Relaxed structures from a DFT study of Ru(dmbd)(CO)3 adsorbed on Al-terminated RuAl(100) precovered with 6.2 CH3 per nm²

They can include metastable forms and reference structures, such as a clean host or a free molecule. Learned potentials proposed many of the starting structures, and made any amorphous part.

A slab (Al72C19H40O3Ru55), relaxed in rev-vdW-DF2 with the first 72 atoms held:
189
Lattice="12.6974 0 0 0 12.6974 0 0 0 30" pbc="T T F"
Al 0 0 6
Al 4.233 0 6
Al 8.465 0 6
Al 2.116 2.116 6
Al 6.349 2.116 6
Al 10.581 2.116 6
Al 0 4.233 6
Al 4.233 4.233 6
Al 8.465 4.233 6
Al 2.116 6.349 6
Al 6.349 6.349 6
Al 10.581 6.349 6
Al 0 8.465 6
Al 4.233 8.465 6
Al 8.465 8.465 6
Al 2.116 10.581 6
Al 6.349 10.581 6
Al 10.581 10.581 6
Ru 2.116 0 7.496
Ru 6.349 0 7.496
Ru 10.581 0 7.496
Ru 0 2.116 7.496
Ru 4.233 2.116 7.496
Ru 8.465 2.116 7.496
Ru 2.116 4.233 7.496
Ru 6.349 4.233 7.496
Ru 10.581 4.233 7.496
Ru 0 6.349 7.496
Ru 4.233 6.349 7.496
Ru 8.465 6.349 7.496
Ru 2.116 8.465 7.496
Ru 6.349 8.465 7.496
Ru 10.581 8.465 7.496
Ru 0 10.581 7.496
Ru 4.233 10.581 7.496
Ru 8.465 10.581 7.496
Al 0 0 8.993
Al 4.233 0 8.993
Al 8.465 0 8.993
Al 2.116 2.116 8.993
Al 6.349 2.116 8.993
Al 10.581 2.116 8.993
Al 0 4.233 8.993
Al 4.233 4.233 8.993
Al 8.465 4.233 8.993
Al 2.116 6.349 8.993
Al 6.349 6.349 8.993
Al 10.581 6.349 8.993
Al 0 8.465 8.993
Al 4.233 8.465 8.993
Al 8.465 8.465 8.993
Al 2.116 10.581 8.993
Al 6.349 10.581 8.993
Al 10.581 10.581 8.993
Ru 2.116 0 10.489
Ru 6.349 0 10.489
Ru 10.581 0 10.489
Ru 0 2.116 10.489
Ru 4.233 2.116 10.489
Ru 8.465 2.116 10.489
Ru 2.116 4.233 10.489
Ru 6.349 4.233 10.489
Ru 10.581 4.233 10.489
Ru 0 6.349 10.489
Ru 4.233 6.349 10.489
Ru 8.465 6.349 10.489
Ru 2.116 8.465 10.489
Ru 6.349 8.465 10.489
Ru 10.581 8.465 10.489
Ru 0 10.581 10.489
Ru 4.233 10.581 10.489
Ru 8.465 10.581 10.489
Al 2.133 2.138 11.94
Al 12.692 4.23 11.943
Al 12.681 12.693 11.941
Al 4.261 0.004 11.974
Al 8.472 0.002 11.988
Al 6.358 2.121 11.992
Al 10.562 2.124 11.968
Al 4.255 4.245 11.992
Al 8.444 4.229 12.011
Al 6.35 6.346 12.034
Al 10.561 6.344 11.974
Al 2.129 6.371 11.984
Al 4.247 8.434 11.994
Al 0.003 8.476 11.954
Al 8.443 8.454 11.999
Al 2.119 10.559 11.959
Al 6.347 10.579 11.978
Al 10.567 10.574 11.957
Ru 2.11 12.696 13.399
Ru 6.381 0.007 13.53
Ru 10.598 0.013 13.494
Ru -0.001 2.091 13.462
Ru 4.262 2.126 13.508
Ru 8.447 2.086 13.54
Ru 10.552 4.247 13.5
Ru 2.14 4.28 13.473
Ru 12.684 6.358 13.457
Ru 10.545 8.428 13.498
Ru 2.149 8.47 13.525
Ru 0.015 10.609 13.481
Ru 4.247 10.556 13.464
Ru 8.409 10.589 13.501
Ru 6.346 4.215 13.563
Ru 4.224 6.341 13.566
Ru 8.475 6.344 13.565
Ru 6.344 8.477 13.563
Al 2.122 2.132 14.694
Al 0.003 4.226 14.689
Al 12.691 8.486 14.716
Al 10.563 10.567 14.696
Al 10.592 2.134 14.84
Al 2.143 10.601 14.884
Al 0.055 12.687 14.901
Al 4.219 12.681 14.851
Al 6.334 2.091 15.09
Al 4.215 4.231 15.069
Al 8.472 4.191 15.076
Al 6.364 6.336 15.079
Al 10.599 6.337 15.069
Al 2.063 6.375 15.052
Al 4.235 8.451 15.082
Al 8.453 8.498 15.078
Al 6.294 10.618 15.069
Al 8.531 12.666 15.073
C 2.296 11.913 16.476
O 3.398 12.577 16.562
O 11.144 1.809 16.798
C 11.936 0.932 17.044
C 8.817 3.81 17.016
C 3.781 4.121 17.017
C 1.542 6.402 16.992
C 8.64 8.836 17.039
C 5.989 10.986 17.016
C 8.938 12.504 17.04
C 6.191 1.916 17.08
H 2.688 4.145 17.123
C 6.51 6.211 17.071
C 10.835 6.298 17.056
C 4.02 8.498 17.073
H 8.569 2.765 17.24
H 9.881 3.95 17.248
H 0.8 5.612 17.198
H 1.049 7.359 17.248
H 8.818 9.908 17.21
H 6.209 12.038 17.239
H 9.902 11.98 17.172
H 4.936 10.824 17.269
H 5.237 1.44 17.357
H 6.262 5.196 17.407
H 11.417 5.414 17.366
H 7.54 6.423 17.387
H 11.379 7.182 17.422
H 3.218 9.197 17.37
H 9.05 0.779 17.541
H 6.995 1.299 17.5
H 4.139 3.188 17.466
H 3.745 7.507 17.451
H 9.487 8.293 17.475
H 6.236 2.895 17.578
H 4.178 4.955 17.614
H 9.875 6.248 17.589
H 5.847 6.912 17.594
H 7.739 8.563 17.607
H 4.938 8.804 17.587
H 8.189 11.931 17.598
H 8.245 4.437 17.713
H 2.36 6.262 17.709
H 6.598 10.361 17.684
C 12.429 10.855 17.677
Ru 0.612 12.543 17.676
O 11.919 9.816 17.771
H 1.429 2.666 17.948
H 2.749 1.441 18.289
C 1.686 1.68 18.342
H 3.067 12.314 18.943
C 2.114 11.832 19.168
H 12.231 2.905 19.334
C 0.865 1.212 19.422
H 2.187 10.76 19.371
C 1.066 12.55 19.844
C 12.5 2.091 20.021
H 11.586 1.545 20.287
H 0.267 10.805 20.813
H 0.198 2.554 20.94
C 0.23 11.898 20.909
H 11.877 12.214 20.884
H 0.636 12.155 21.902
